DFT-r2SCAN predicts that SrMg2Ir2 in I4/mmm has a permittivity at 633 nm (ε1) of 11 and a permittivity at 633 nm (ε2) of 26. DFT-r2SCAN gives La3Pd12Ga in P4/mmm, #123 a permittivity at 633 nm (ε1) of 12 and a permittivity at 633 nm (ε2) of 20. DFT-r2SCAN predicts that Ti2As in Pnma has a permittivity at 633 nm (ε1) of 1.7 and a permittivity at 633 nm (ε2) of 20. DFT-r2SCAN gives Ag3Ga3Al2 in C2/m, #12 a permittivity at 633 nm (ε1) of -15 and a permittivity at 633 nm (ε2) of 28. DFT-r2SCAN gives FeCoPt2 in P4/mmm, #123 a permittivity at 633 nm (ε1) of -1.3 and a permittivity at 633 nm (ε2) of 32. DFT-r2SCAN gives ScCo4Ge6 in I-42m, #121 a permittivity at 633 nm (ε1) of 17 and a permittivity at 633 nm (ε2) of 19. DFT-r2SCAN gives Nb2RhIr5 in Pbam a permittivity at 633 nm (ε1) of 20 and a permittivity at 633 nm (ε2) of 46. DFT-r2SCAN gives PtSc6Se5 in C2/m, #12 a permittivity at 633 nm (ε1) of 0.52 and a permittivity at 633 nm (ε2) of 8.1. DFT-r2SCAN predicts that TiSnS2 in P6_3/mmc, #194 has a permittivity at 633 nm (ε1) of 3.7 and a permittivity at 633 nm (ε2) of 13. DFT-r2SCAN gives ZrTi2Ge in Cmcm a permittivity at 633 nm (ε1) of 0.47 and a permittivity at 633 nm (ε2) of 18. DFT-r2SCAN predicts that Ca2Pd4AgSn3 in P-4m2, #115 has a permittivity at 633 nm (ε1) of -10 and a permittivity at 633 nm (ε2) of 9.0. DFT-r2SCAN gives Sc3IrZn8 in R3m, #160 a permittivity at 633 nm (ε1) of 1.3 and a permittivity at 633 nm (ε2) of 20.